Within r²SCAN molecular dynamics, one impact of a neutral 25 eV Cl atom on rearranged form of bare β-Si3N4(0001) (incident along the normal, aimed at a point 0.1 Å from the highest Si atom, on a line that passes 0.10 Å from Si 0.6 Å below the top and 1.66 Å from N at the top, slab at 0 K, depths below the host's highest atom, negative above it) (remark: one trajectory, not a mean) is found to have a shortest projectile–atom distance in the 0.8 fs snapshot of 3.57 Å, a shortest projectile–atom distance in the 6.1 fs snapshot of 3.03 Å, a shortest projectile–atom distance in the 11.5 fs snapshot of 2.50 Å, a shortest projectile–atom distance in the 16.8 fs snapshot of 1.85 Å, a shortest projectile–atom distance in the 22.3 fs snapshot of 1.41 Å and a shortest projectile–atom distance in the 29.6 fs snapshot of 1.94 Å.
Within r²SCAN molecular dynamics, one impact of a neutral 25 eV Ar atom on Si–H-terminated 4H-SiC(0001) (one H on each outermost Si) (θ = 0°, impact point 0.1 Å from the uppermost Si atom, impact parameter 0.10 Å to an H at +1.5 Å and 0.10 Å to an Si at 0 Å relative to the top, T$_s$ = 0 K, depth positive below the highest host atom, negative above) (remark: one trajectory, not a mean) is found to have a shortest projectile–atom distance in the 35.6 fs snapshot of 1.96 Å, a shortest projectile–atom distance in the 49.9 fs snapshot of 2.04 Å, a shortest projectile–atom distance in the 103.9 fs snapshot of 2.73 Å, a shortest projectile–atom distance in the 133.9 fs snapshot of 3.34 Å, a shortest projectile–atom distance in the 148.4 fs snapshot of 3.53 Å and a shortest projectile–atom distance in the 177 fs snapshot of 4.14 Å.